With r2SCAN shifted to the HSE06 gap, we obtain for monazite-type LaAsO₄ (space group P2₁/c) an E_onset (direct absorption, α = 1/μm) of 6.70 eV, a calculated absorption onset relative to the band gap of 0.35 eV, an E_onset (direct absorption, α = 10/μm) of 6.96 eV, a direct contribution to the absorption coefficient at 589 nm of 0.00 per μm and an ideal solar cell efficiency η (thickness L = 0.5 μm, direct absorption) of 0.0 %.

Calculations on Ba2ZnSe2F2 (space group P-4m2) with r2SCAN shifted to the HSE06 gap yield an E_onset (direct absorption, α = 1/μm) of 2.95 eV, a calculated absorption onset relative to the band gap of 0.14 eV, an E_onset (direct absorption, α = 10/μm) of 3.89 eV, a direct contribution to the absorption coefficient at 589 nm of 0.00 per μm and an ideal solar cell efficiency η (thickness L = 0.5 μm, direct absorption) of 5.1 %.

Calculations on tetragonal CuLi₅O₂S (space group P4/mmm) with r2SCAN shifted to the HSE06 gap yield an E_onset (direct absorption, α = 1/μm) of 4.04 eV, a calculated absorption onset relative to the band gap of 0.37 eV, an E_onset (direct absorption, α = 10/μm) of 4.50 eV, a direct contribution to the absorption coefficient at 589 nm of 0.00 per μm and an ideal solar cell efficiency η (thickness L = 0.5 μm, direct absorption) of 0.1 %.

With r2SCAN+U shifted to the HSE06 gap, we obtain for monoclinic UCs₂I₄F₂ (space group C2/m) an E_onset (direct absorption, α = 1/μm) of 4.53 eV, a calculated absorption onset relative to the band gap of 1.15 eV, an E_onset (direct absorption, α = 10/μm) of 4.72 eV, a direct contribution to the absorption coefficient at 589 nm of 0.00 per μm and an ideal solar cell efficiency η (thickness L = 0.5 μm, direct absorption) of 0.1 %.

Calculations on SrLaO2At (space group P21/m) with r2SCAN+rVV10 shifted to the HSE06 gap yield an E_onset (direct absorption, α = 1/μm) of 4.14 eV, a calculated absorption onset relative to the band gap of 0.07 eV, an E_onset (direct absorption, α = 10/μm) of 5.00 eV, a direct contribution to the absorption coefficient at 589 nm of 0.00 per μm and an ideal solar cell efficiency η (thickness L = 0.5 μm, direct absorption) of 0.0 %.

With r2SCAN shifted to the HSE06 gap + spin-orbit coupling, we obtain for tetragonal Pb₂FrF₅ (space group I4/mmm) an E_onset (direct absorption, α = 1/μm) of 4.17 eV, a calculated absorption onset relative to the band gap of 0.00 eV, an E_onset (direct absorption, α = 10/μm) of 4.69 eV, a direct contribution to the absorption coefficient at 589 nm of 0.00 per μm and an ideal solar cell efficiency η (thickness L = 0.5 μm, direct absorption) of 0.0 %.

With r2SCAN shifted to the HSE06 gap, we obtain for PbCdF4 (space group P4/mmm) an E_onset (direct absorption, α = 1/μm) of 5.25 eV, a calculated absorption onset relative to the band gap of 0.68 eV, an E_onset (direct absorption, α = 10/μm) of 5.97 eV, a direct contribution to the absorption coefficient at 589 nm of 0.00 per μm and an ideal solar cell efficiency η (thickness L = 0.5 μm, direct absorption) of 0.0 %.

With r2SCAN+rVV10 shifted to the HSE06 gap, we obtain for monoclinic Gd₂BaCl₈ (space group C2/m) an E_onset (direct absorption, α = 1/μm) of 5.23 eV, a calculated absorption onset relative to the band gap of 0.11 eV, an E_onset (direct absorption, α = 10/μm) of 6.83 eV, a direct contribution to the absorption coefficient at 589 nm of 0.00 per μm and an ideal solar cell efficiency η (thickness L = 0.5 μm, direct absorption) of 0.0 %.

Calculations on monoclinic InK₂P₂S₇ (space group C2/m) with r2SCAN+rVV10 shifted to the HSE06 gap yield an E_onset (direct absorption, α = 1/μm) of 3.22 eV, a calculated absorption onset relative to the band gap of 0.21 eV, an E_onset (direct absorption, α = 10/μm) of 4.13 eV, a direct contribution to the absorption coefficient at 589 nm of 0.00 per μm and an ideal solar cell efficiency η (thickness L = 0.5 μm, direct absorption) of 2.5 %.

Calculations on NaSb(PO4)2 (space group C2/m) with r2SCAN shifted to the HSE06 gap yield an E_onset (direct absorption, α = 1/μm) of 4.98 eV, a calculated absorption onset relative to the band gap of 0.43 eV, an E_onset (direct absorption, α = 10/μm) of 5.58 eV, a direct contribution to the absorption coefficient at 589 nm of 0.00 per μm and an ideal solar cell efficiency η (thickness L = 0.5 μm, direct absorption) of 0.0 %.

Calculations on triclinic C₁₂H₃₂CuLi₂O₁₈ (space group P1) with r2SCAN+rVV10 shifted to the HSE06 gap yield an E_onset (direct absorption, α = 1/μm) of 4.94 eV, a calculated absorption onset relative to the band gap of 0.96 eV, an E_onset (direct absorption, α = 10/μm) of 4.99 eV, a direct contribution to the absorption coefficient at 589 nm of 0.00 per μm and an ideal solar cell efficiency η (thickness L = 0.5 μm, direct absorption) of 0.0 %.

With r2SCAN+rVV10 shifted to the HSE06 gap, we obtain for PbYInCl6 (space group P-31c) an E_onset (direct absorption, α = 1/μm) of 4.34 eV, a calculated absorption onset relative to the band gap of 0.03 eV, an E_onset (direct absorption, α = 10/μm) of 4.53 eV, a direct contribution to the absorption coefficient at 589 nm of 0.00 per μm and an ideal solar cell efficiency η (thickness L = 0.5 μm, direct absorption) of 0.0 %.

Calculations on monoclinic LiGeF₅ (space group C2/c) with r2SCAN shifted to the HSE06 gap yield an E_onset (direct absorption, α = 1/μm) of 8.67 eV, a calculated absorption onset relative to the band gap of 0.56 eV, an E_onset (direct absorption, α = 10/μm) of 9.02 eV, a direct contribution to the absorption coefficient at 589 nm of 0.00 per μm and an ideal solar cell efficiency η (thickness L = 0.5 μm, direct absorption) of 0.0 %.

With r2SCAN shifted to the HSE06 gap, we obtain for orthorhombic CuSeO₄ (space group Pnma) an E_onset (direct absorption, α = 1/μm) of 4.00 eV, a calculated absorption onset relative to the band gap of 0.02 eV, an E_onset (direct absorption, α = 10/μm) of 4.02 eV, a direct contribution to the absorption coefficient at 589 nm of 0.00 per μm and an ideal solar cell efficiency η (thickness L = 0.5 μm, direct absorption) of 0.0 %.

With r2SCAN+U shifted to the HSE06 gap, we obtain for orthorhombic KVPO₄·H₂O (space group Pmn2₁) an E_onset (direct absorption, α = 1/μm) of 4.70 eV, a calculated absorption onset relative to the band gap of 1.00 eV, an E_onset (direct absorption, α = 10/μm) of 7.84 eV, a direct contribution to the absorption coefficient at 589 nm of 0.00 per μm and an ideal solar cell efficiency η (thickness L = 0.5 μm, direct absorption) of 0.0 %.

With r2SCAN shifted to the HSE06 gap, we obtain for trigonal Ta₂ScRb₃O₈ (space group P3̄m1) an E_onset (direct absorption, α = 1/μm) of 6.02 eV, a calculated absorption onset relative to the band gap of 0.13 eV, an E_onset (direct absorption, α = 10/μm) of 6.53 eV, a direct contribution to the absorption coefficient at 589 nm of 0.00 per μm and an ideal solar cell efficiency η (thickness L = 0.5 μm, direct absorption) of 0.0 %.

With r2SCAN shifted to the HSE06 gap + spin-orbit coupling, we obtain for rhombohedral BiY₃Na₄S₈ (space group R3̄m) an E_onset (direct absorption, α = 1/μm) of 3.22 eV, a calculated absorption onset relative to the band gap of 0.30 eV, an E_onset (direct absorption, α = 10/μm) of 3.22 eV, a direct contribution to the absorption coefficient at 589 nm of 0.00 per μm and an ideal solar cell efficiency η (thickness L = 0.5 μm, direct absorption) of 2.4 %.

Calculations on Rb2KAgF6 (space group I4/m) with r2SCAN shifted to the HSE06 gap yield an E_onset (direct absorption, α = 1/μm) of 3.08 eV, a calculated absorption onset relative to the band gap of 0.01 eV, an E_onset (direct absorption, α = 10/μm) of 3.13 eV, a direct contribution to the absorption coefficient at 589 nm of 0.00 per μm and an ideal solar cell efficiency η (thickness L = 0.5 μm, direct absorption) of 1.2 %.

Calculations on trigonal U₂AcK₃O₉ (space group P3̄m1) with r2SCAN shifted to the HSE06 gap yield an E_onset (direct absorption, α = 1/μm) of 4.43 eV, a calculated absorption onset relative to the band gap of 0.71 eV, an E_onset (direct absorption, α = 10/μm) of 4.70 eV, a direct contribution to the absorption coefficient at 589 nm of 0.00 per μm and an ideal solar cell efficiency η (thickness L = 0.5 μm, direct absorption) of 0.0 %.

Calculations on triclinic C₁₈H₁₂Br₂F₄N₂ (space group P1̄) with r2SCAN+rVV10 shifted to the HSE06 gap yield an E_onset (direct absorption, α = 1/μm) of 4.22 eV, a calculated absorption onset relative to the band gap of 0.01 eV, an E_onset (direct absorption, α = 10/μm) of 4.27 eV, a direct contribution to the absorption coefficient at 589 nm of 0.00 per μm and an ideal solar cell efficiency η (thickness L = 0.5 μm, direct absorption) of 0.0 %.

With r2SCAN shifted to the HSE06 gap, we obtain for KLu(SO4)2 (space group R-3) an E_onset (direct absorption, α = 1/μm) of 8.22 eV, a calculated absorption onset relative to the band gap of 0.38 eV, an E_onset (direct absorption, α = 10/μm) of 8.31 eV, a direct contribution to the absorption coefficient at 589 nm of 0.00 per μm and an ideal solar cell efficiency η (thickness L = 0.5 μm, direct absorption) of 0.0 %.

Calculations on monoclinic N₂H₈Ge₇O₁₅ (space group C2/c) with r2SCAN shifted to the HSE06 gap yield an E_onset (direct absorption, α = 1/μm) of 5.51 eV, a calculated absorption onset relative to the band gap of 0.62 eV, an E_onset (direct absorption, α = 10/μm) of 6.25 eV, a direct contribution to the absorption coefficient at 589 nm of 0.00 per μm and an ideal solar cell efficiency η (thickness L = 0.5 μm, direct absorption) of 0.0 %.

With r2SCAN shifted to the HSE06 gap, we obtain for rhombohedral GaScLi₂Cl₆ (space group R3) an E_onset (direct absorption, α = 1/μm) of 4.02 eV, a calculated absorption onset relative to the band gap of 0.12 eV, an E_onset (direct absorption, α = 10/μm) of 4.03 eV, a direct contribution to the absorption coefficient at 589 nm of 0.00 per μm and an ideal solar cell efficiency η (thickness L = 0.5 μm, direct absorption) of 0.0 %.

With r2SCAN shifted to the HSE06 gap, we obtain for triclinic AuLu₃O₆ (space group P1̄) an E_onset (direct absorption, α = 1/μm) of 3.65 eV, a calculated absorption onset relative to the band gap of 0.12 eV, an E_onset (direct absorption, α = 10/μm) of 4.09 eV, a direct contribution to the absorption coefficient at 589 nm of 0.00 per μm and an ideal solar cell efficiency η (thickness L = 0.5 μm, direct absorption) of 0.7 %.

With r2SCAN shifted to the HSE06 gap + spin-orbit coupling, we obtain for rhombohedral PbRb₄Br₆ (space group R3̄c) an E_onset (direct absorption, α = 1/μm) of 3.91 eV, a calculated absorption onset relative to the band gap of 0.01 eV, an E_onset (direct absorption, α = 10/μm) of 3.94 eV, a direct contribution to the absorption coefficient at 589 nm of 0.00 per μm and an ideal solar cell efficiency η (thickness L = 0.5 μm, direct absorption) of 0.1 %.

Calculations on C7H7ClN2S (space group P-1) with r2SCAN+rVV10 shifted to the HSE06 gap yield an E_onset (direct absorption, α = 1/μm) of 4.43 eV, a calculated absorption onset relative to the band gap of 0.03 eV, an E_onset (direct absorption, α = 10/μm) of 4.48 eV, a direct contribution to the absorption coefficient at 589 nm of 0.00 per μm and an ideal solar cell efficiency η (thickness L = 0.5 μm, direct absorption) of 0.0 %.

Calculations on monoclinic ReRb₂Cl₄F₂ (space group C2/m) with r2SCAN+rVV10 shifted to the HSE06 gap yield an E_onset (direct absorption, α = 1/μm) of 3.05 eV, a calculated absorption onset relative to the band gap of 0.11 eV, an E_onset (direct absorption, α = 10/μm) of 3.50 eV, a direct contribution to the absorption coefficient at 589 nm of 0.00 per μm and an ideal solar cell efficiency η (thickness L = 0.5 μm, direct absorption) of 2.2 %.

Calculations on C4H8Cl4N3O2P3 (space group Cc) with r2SCAN+rVV10 shifted to the HSE06 gap yield an E_onset (direct absorption, α = 1/μm) of 6.22 eV, a calculated absorption onset relative to the band gap of 0.44 eV, an E_onset (direct absorption, α = 10/μm) of 7.43 eV, a direct contribution to the absorption coefficient at 589 nm of 0.00 per μm and an ideal solar cell efficiency η (thickness L = 0.5 μm, direct absorption) of 0.0 %.

With r2SCAN+U shifted to the HSE06 gap, we obtain for tetragonal MnSr₂BaO₅ (space group I4/mcm) an E_onset (direct absorption, α = 1/μm) of 2.77 eV, a calculated absorption onset relative to the band gap of 0.06 eV, an E_onset (direct absorption, α = 10/μm) of 2.93 eV, a direct contribution to the absorption coefficient at 589 nm of 0.00 per μm and an ideal solar cell efficiency η (thickness L = 0.5 μm, direct absorption) of 7.2 %.

Calculations on triclinic TlC₄O₂F₂ (space group P1̄) with r2SCAN shifted to the HSE06 gap yield an E_onset (direct absorption, α = 1/μm) of 4.19 eV, a calculated absorption onset relative to the band gap of 0.15 eV, an E_onset (direct absorption, α = 10/μm) of 4.40 eV, a direct contribution to the absorption coefficient at 589 nm of 0.00 per μm and an ideal solar cell efficiency η (thickness L = 0.5 μm, direct absorption) of 0.0 %.

Calculations on monoclinic PuKRb₂F₆ (space group P2₁/c) with r2SCAN shifted to the HSE06 gap yield an E_onset (direct absorption, α = 1/μm) of 5.94 eV, a calculated absorption onset relative to the band gap of 2.31 eV, an E_onset (direct absorption, α = 10/μm) of 6.17 eV, a direct contribution to the absorption coefficient at 589 nm of 0.00 per μm and an ideal solar cell efficiency η (thickness L = 0.5 μm, direct absorption) of 0.0 %.

Calculations on rhombohedral InCrB₂O₆ (space group R3̄) with r2SCAN+U shifted to the HSE06 gap yield an E_onset (direct absorption, α = 1/μm) of 5.12 eV, a calculated absorption onset relative to the band gap of 0.11 eV, an E_onset (direct absorption, α = 10/μm) of 5.35 eV, a direct contribution to the absorption coefficient at 589 nm of 0.00 per μm and an ideal solar cell efficiency η (thickness L = 0.5 μm, direct absorption) of 0.0 %.